formula & space group & method & remark & formation energy per atom [eV/atom] \\
\hline
YRhPtZn & F-43m & PBEsol+SOC & doubtful: it includes the strain energy of another functional's geometry & -0.67 \\
Ge₂BiAsTe₅ & Cm & LAK & doubtful: it includes the strain energy of another functional's geometry & 0.08 \\